Computed values

Q: What does r2SCAN+D3(BJ) give for orthorhombic N<sub>2</sub>O in Pnma (pressurized to 4 GPa)?
A: The computed E<sub>g</sub>^dir is 6.226 eV.